Computed values

AlPSi [R3m]; Kwant, on bands from HSE06 with spin-orbit coupling (remark: or more, for an indirect gap, without phonons); zero-bias specific tunnel resistance: 5 log₁₀ of Ω cm²
inverse spinel zinc orthostannate [Imma]; Kwant, on bands from HSE06 with spin-orbit coupling (remark: or more); zero-bias specific tunnel resistance: 5 log₁₀ of Ω cm²
chalcopyrite zinc germanium phosphide; Kwant, on bands from HSE06 with spin-orbit coupling (remark: or more, for an indirect gap, without phonons); zero-bias specific tunnel resistance: 5 log₁₀ of Ω cm²
α-gallium oxide [R3̄c]; Kwant, on bands from HSE06 with spin-orbit coupling (remark: or more, for an indirect gap, without phonons); zero-bias specific tunnel resistance: 5 log₁₀ of Ω cm²